At the rev-vdW-DF2 level, the transition state for diffusion of C into the stepped Rh(211) surface (1.4 C atoms/nm², between its most stable site up to 2.15 Å deep and that 2.15 to 4.3 Å deep) shows a largest displacement of a host atom of 0.32 Å and a strain energy of the host lattice of 1.42 eV. According to rev-vdW-DF2, Al-terminated γ-TiAl(110) with subsurface interstitial Cl (indices of the four-atom cell, 1.5 Cl atoms/nm², most stable site 2.15 to 5 Å deep) (remark: metastable, as a structure with a displaced host atom lies lower) has a largest displacement of a host atom of 0.81 Å and a strain energy of the host lattice of 2.82 eV.